{"formula": "Al2NbTi", "sg": "Cmmm", "xc": "PBEsol", "volume [Å³/atom]": 16.1}
{"formula": "Cd4SSeTe2", "sg": "P-42m", "xc": "r2SCAN", "lattice constant a [Å]": 6.297, "lattice constant c [Å]": 6.256, "density [g/cm³]": 5.461, "mean distance to the nearest neighbour [Å]": 2.658}
{"formula": "Ga3NO3", "sg": "P63/m", "case": "biaxially strained by +0.5% in the (0001) plane", "xc": "GFN1-xTB (tight binding)", "volume [Å³/atom]": 14.1}
{"formula": "In4Y3N7", "sg": "C2/m", "xc": "PET-OMat-S (machine-learned potential)", "volume [Å³/atom]": 13.8}
{"formula": "SnGe", "sg": "P63mc", "xc": "PET-MAD-S 1.6 (machine-learned potential)", "volume [Å³/atom]": 29.1}
{"formula": "Zr3HfO8", "sg": "C2/c", "xc": "PBEsol", "remark": "doubtful", "hole mass (harmonic mean over directions) [m_e]": 1.676}
{"formula": "Mg2Hg2S3Se", "sg": "P3m1", "xc": "SevenNet-l3i5 (machine-learned potential)", "volume [Å³/atom]": 26.0}
{"formula": "SnGeGaSb3Te8", "sg": "Pm", "case": "uniaxial strain ∥ [010]: +2.4%, transverse dimensions constant", "xc": "PBE+D3(BJ)", "theoretical band gap [eV]": 0.00}
{"formula": "HfSe2", "case": "sheet", "xc": "HSE06", "electron affinity [eV]": 4.77}
{"formula": "ZnPbSe2", "sg": "R-3m", "xc": "LDA", "density of states within about 0.2 eV of the Fermi level [states/eV per atom]": 0.049}
{"formula": "NaBr2F", "sg": "P4/mmm", "case": "under an applied pressure of 1 GPa", "xc": "PBEsol0", "theoretical band gap [eV]": 2.09}
{"formula": "KAlF4", "sg": "I-4m2", "case": "+1.5% shear strain between [100] and [001]", "xc": "PBEsol", "energy relative to the unstrained cell [meV/atom]": 0.162, "shear stress [GPa]": 0.238}
{"formula": "Zn3GeSe4", "case": "sheet", "xc": "LDA", "formation energy [eV/atom]": 0.03}
{"formula": "Sc2RuBiO6", "sg": "R3", "case": "constrained to the BiRuFe2O6 lattice", "xc": "PBE", "magnetic moment [μB/atom]": 0.10}
{"formula": "V3Mn3Sn2", "sg": "Pm", "xc": "LDA", "remark": "doubtful", "volume [Å³/atom]": 13.7}
{"formula": "cubic titanium monoboride", "sg": "Fm-3m", "case": "constrained to the TiC lattice", "xc": "optB88-vdW", "density of states within about 0.2 eV of the Fermi level [states/eV per atom]": 0.515, "mean Fermi velocity [10⁵ m/s]": 6.385}
{"formula": "Al2B2N3As", "sg": "Pmm2", "case": "under an applied pressure of 4 GPa", "xc": "rVV10", "volume [Å³/atom]": 12.8}
{"formula": "Zr2Hf2CN3", "sg": "R3m", "xc": "PBEsol", "volume [Å³/atom]": 11.8}
{"formula": "YNbO4", "sg": "P-4m2", "case": "at 6 GPa", "xc": "HSE06@PBE", "theoretical smallest direct gap [eV]": 4.284, "lab value": "YNbO4 (C2/c) at ambient pressure: optical gap = 4.3 eV (luminescence excitation spectrum)"}
{"formula": "Al4Cu2Ni3Ir", "sg": "P3m1", "xc": "PBE", "volume [Å³/atom]": 14.1}
{"formula": "Au2CoF8", "sg": "P21/c", "xc": "r2SCAN", "largest spin moment on one atom [μB]": 2.770}
{"formula": "Pd3PbSe4", "sg": "Pmmm", "xc": "LDA", "formation energy [eV/atom]": -0.18}
{"formula": "W2N (ditungsten nitride)", "sg": "R-3m", "xc": "r2SCAN", "density [g/cm³]": 17.42, "mean distance to the nearest neighbour [Å]": 2.171, "lattice constant a [Å]": 2.881, "lattice constant c [Å]": 15.18, "mean distance from the W site to its 3 nearest neighbours [Å]": 2.171, "lab value": "W2N (cubic, Fm-3m): density = 17.7 g/cm³"}
{"formula": "NbAlPb2O6", "sg": "P4/mmm", "case": "biaxially strained by +2% in the (001) plane", "xc": "GW (G₀W₀@PBE)", "theoretical smallest direct gap [eV]": 2.074}
{"formula": "Pb2Ge2Se2TeS", "sg": "P4/mmm", "xc": "PET-MAD-S 1.6 (machine-learned potential)", "volume [Å³/atom]": 27.2}
{"formula": "RuSi2", "sg": "Fm-3m", "case": "constrained to the CoSi2 lattice", "xc": "RPBE+SOC", "density of states within about 0.2 eV of the Fermi level [states/eV per atom]": 0.587, "mean Fermi velocity [10⁵ m/s]": 6.367}
{"formula": "Al3GaIn2N6", "sg": "Cm", "xc": "PBE", "theoretical smallest direct gap [eV]": 1.663}
{"formula": "Ge7SiC8", "sg": "P3m1", "xc": "WC", "remark": "doubtful: it includes the strain energy of another functional's geometry", "formation energy [eV/atom]": 0.68}
{"formula": "FeLi2Te2", "sg": "P-4m2", "case": "non-spin-polarized", "xc": "HSE06", "theoretical band gap [eV]": 0.00}
{"formula": "GaIn2P3", "sg": "Cm", "xc": "LDA", "electron effective mass [m_e]": 0.07}
{"formula": "Ti2LaKO6", "sg": "P4/mmm", "case": "biaxially strained by -1% in the (001) plane", "xc": "PET-OMAD-S (machine-learned potential)", "energy relative to the unstrained cell [meV/atom]": 2.724, "mean in-plane stress, positive in tension [GPa]": -3.449}
{"formula": "ZrLi5NAs2", "sg": "P4/mmm", "xc": "r2SCAN", "density of states within about 0.2 eV of the Fermi level [states/eV per atom]": 0.073, "shear modulus (Hill average) [GPa]": 47.34, "Young's modulus (Hill average) [GPa]": 114.5, "elastic constant C11 [GPa]": 128.3, "elastic constant C12 [GPa]": 30.91, "elastic constant C13 [GPa]": 17.17}